DFT results

Q: What does RPBE give for the (110) surface of BN in F-43m (8.9 Å film)?
A: The VBM depth below vacuum is 6.53 eV.

Q: What does DFT-PBEsol give for the (010) surface of SnGeTe2 in Cm (8.6 Å film)?
A: The VBM depth below vacuum is 4.51 eV.

Q: What does rev-vdW-DF2 give for the corundum-type In2O3(0001) surface in R-3c, rhombohedral (slab thickness = 7.4 Å)?
A: The VBM depth below vacuum is 6.83 eV.
As measured, In2O3 (Ia-3) has an ionisation energy of 8.15 eV.

Q: What does WC give for the (001) surface of YNbO4 in P2/c (10.5 Å film)?
A: The VBM depth below vacuum is 7.20 eV.

Task: estimate the DFT-PBEsol result for a nanosheet of Br6CdPb2.
Answer: VBM depth below vacuum 6.82 eV

Task: estimate the DFT-PBEsol result for the (010) surface of Ba2LaTaO6 in C2/m (9.2 Å film).
Answer: VBM depth below vacuum 4.74 eV

Task: estimate the DFT (LDA) result for a nanosheet of BiSbSe3 in R3m, rhombohedral (number of layers: 1).
Answer: VBM depth below vacuum 5.87 eV

Q: What does PBE0@PBE give for the (010) surface of GeSi5 in Imm2 (17.4 Å film, hydrogen-capped)?
A: The VBM depth below vacuum is 5.20 eV.

Task: estimate the DFT-r2SCAN result for a nanosheet of Al2InSSe2 (remark: doubtful).
Answer: VBM depth below vacuum 5.99 eV

Task: estimate the PBEsol+D3(BJ) result for the F4LaRb(11-20) surface in R-3m, rhombohedral (slab thickness = 4.2 Å).
Answer: VBM depth below vacuum 7.03 eV

Q: What does DFT-PBE give for the (100) surface of ScInN2 in C2/m (6.8 Å film)?
A: The VBM depth below vacuum is 4.03 eV.

Task: estimate the DFT-PBE result for the As3Ga2In(1 0 0) surface in Imm2, orthorhombic (slab thickness = 8.2 Å).
Answer: VBM depth below vacuum 4.94 eV